First-principles data

At the RPBE on r2SCAN geometries level, an extra Y atom in amorphous Ta4N (relaxed from the largest voids, mean over sites) (remark: the same calculation in r2SCAN missed its lab check; a learned potential made the glass; single hops understate the barrier to diffusion) shows a minimum migration energy for one hop of 2.62 eV and a dissolution energy at the saddle point of the lowest-barrier hop, relative to bulk Y of 3.92 eV.